1. C10H8Br2F2Sb2Pt (P-1): HSE06+D3(BJ) computed smallest direct gap 0.702 eV
2. PtZr₂S₃Se₃ (R3): EV93 computed smallest direct gap 1.356 eV
3. BaSrPbF6 (Imm2), +2% uniaxial strain along [100]: HSE03 computed smallest direct gap 6.508 eV
4. SrTiNiAs₂ (I-4m2): HISS (remark: doubtful) computed smallest direct gap 0.758 eV